At the BLYP level, NaAu2PO4 (space group I-42m) shows a DOS near EF (about ±0.2 eV) of 0.108 states/eV per atom.
At the DFT-r2SCAN level, the zirconium tungsten nitride Zr2W2N3 (space group C2/m) shows a DOS near EF (about ±0.2 eV) of 0.242 states/eV per atom.
According to DFT-PBEsol, Mg3La4Sn intermetallic (space group R-3m) has a DOS near EF (about ±0.2 eV) of 0.983 states/eV per atom.
At the optB88-vdW level, Nb3Ru2Mo2 (space group R-3m) shows a DOS near EF (about ±0.2 eV) of 0.955 states/eV per atom.